ordered AgIn0.5Ga0.5Te2 (I-4, #82), substitutional Ti impurity at the Ga site, 1/5 substitution | PET-OMat-S (machine-learned potential) | substitution energy: -0.17 eV